Computed values

According to r2SCAN on r2SCAN+rVV10 geometries, an unsupported 6-cation-layer Hf$_{0.5}$Zr$_{0.5}$O$_2$ ($\bar{1}$11) slab cleaved from the monoclinic P21/c phase (Hf and Zr in alternate planes, bare, doped with 1 Si for Hf per 44 Å² cell, dopants in the second cation layer) (remark: not checked against measurements) has a solution energy (taking up α-cristobalite and giving off monoclinic HfO2) of 2.133 eV per Si and a change on doping in the vacuum-level step (face near the dopants minus far face) of -0.40 eV.